| compound | symmetry | theory | remark | ΔE_mix vs. P6/mmm Sc2NbB6 and P6/mmm Hf2NbB6 [meV atom⁻¹] |
|---|---|---|---|---|
| hexagonal B6HfNbSc | P-6m2, #187 | rSCAN | doubtful: it includes the strain energy of another functional's geometry | -30.62 |